HgGa₄Sb₄Te (R3m, rhombohedral); r2SCAN; minimum optical phonon frequency ω_min at the Γ point (imaginary modes negative): 20.66 cm^-1